Computed values

r²SCAN predicts that the (111) surface of fcc Ir [Fm-3m] has a WF of 5.5 eV. In experiments on it, the work function is 5.76 eV (fcc, single crystal, (111) face, field emission retarding potential).

HSE gives MgZn₄Te₅ [I4̄] a cell volume per atom of 30 Å^3/atom.